First-principles data

[MACE-MPA-0 (machine-learned potential)] Ba2CaO3 (C2/c): formation energy per atom = -2.65 eV/atom
[PET-OMat-S (machine-learned potential)] Ca3Cd2Sb4 (C2/m) (remark: without LO-TO splitting): highest optical phonon frequency at Γ = 178 cm-1
[optPBE-vdW] HfSn2 (Cmcm), biaxial ε_∥ = -0.75%, (001) plane: DOS near E_F (about ±0.2 eV) = 0.394 states/eV per atom, elastic strain energy = 0.890 meV/atom, mean in-plane stress σ_∥ (positive = tensile) = -0.743 GPa
[r2SCAN+rVV10] Sn3GeS4 (Pm): volumetric mass density = 4.872 g cm⁻³, mean nearest-neighbor separation = 2.552 Å, a-axis lattice constant = 4.439 Å, unit-cell edge length b = 3.873 Å, c-axis length = 11.04 Å, conventional unit cell angle β = 90.11 degrees
[optPBE-vdW] RbLiHgTe2 (I-4m2): V/N = 33.2 Å³ per atom
[HISS] Sc4In3N7 (R3m): computed minimum vertical band gap = 3.070 eV
[TM] Rb2ZnGeTe4 (I-42m): electron effective mass = 0.33 m0
[MS-B86bl] TiNbGe2Si2 (C2): computed VBM–CBM gap = 0.00 eV
[MACE-MPA-0 (machine-learned potential)] Ag2CdGeS4 (I-4), biaxial ε_∥ = +1.5%, (001) plane (remark: without LO-TO splitting): highest optical phonon frequency at Γ = 330 cm-1
[TM] Ta2NbAsN2 (Amm2): DOS near E_F (about ±0.2 eV) = 0.078 states/eV per atom
[optB88-vdW] MgPbHgSnTe4 (P2/m) (remark: doubtful: it includes the strain energy of another functional's geometry): formation energy per atom = -0.37 eV/atom
[TM] W2RuNi (P4/mmm): DOS near E_F (about ±0.2 eV) = 0.551 states/eV per atom, mean Fermi velocity ⟨v_F⟩ = 5.058 10⁵ m/s